At the r2SCAN level, the Sc2Pt4AlSi(010) surface (Amm2) (d_slab = 3.5 Å) shows a calculated bandgap of 0.00 eV.

According to r2SCAN, NiCu2O4 (Fddd) has a cell parameter a of 7.733 Å, a lattice constant b of 7.773 Å and a c of 9.856 Å.

At the HSE06 level, a (110) film of Ta3Ag2 (about 7 Å thick, with Cd for the outermost Ag) shows a DOS within ~0.2 eV of E_F of 0.634 states/eV per atom.

According to PBEsol, niobium replacing hafnium in Hf2MnPd9 (P4/mmm) (1/4 substitution) has a substitution energy of 1.54 eV.